rearranged amorphous Si3N4 with F and NH, one impact of a neutral 35 eV Ar atom, normal-incidence trajectory, lateral offset 1.77 Å from H (0.7 Å above top) and 1.30 Å from N (at top), T = 0 K | r2SCAN molecular dynamics (remark: one trajectory, not a mean; a learned potential made the glass) | maximum depth d_max of Ar below the topmost host atom (negative above it): 0.42 Å | minimum projectile–F separation during the impact: 2.71 Å | minimum projectile–H separation during the impact: 1.91 Å | minimum projectile–N separation during the impact: 1.78 Å | minimum projectile–Si separation during the impact: 1.66 Å | maximum Si recoil energy in the slab: 3.40 eV
Si0.5Ge0.5(100)-(2×1):Cl surface with one Cl bonded to each dimer atom, one impact of a neutral 35 eV Ar atom, impinging along the normal 0.1 Å from the top atom (Cl), path 0.10 Å from Cl raised 2.0 Å above the top and 0.75 Å from Ge at the top, 0 K substrate | r2SCAN molecular dynamics (remark: one trajectory, not a mean) | maximum depth d_max of Ar below the topmost host atom (negative above it): -3.06 Å | minimum projectile–Cl separation during the impact: 1.45 Å | minimum projectile–Ge separation during the impact: 3.24 Å | maximum Si recoil energy in the slab: 4.61 eV | maximum Ge recoil energy in the slab: 19.85 eV | maximum Cl recoil energy in the slab: 16.98 eV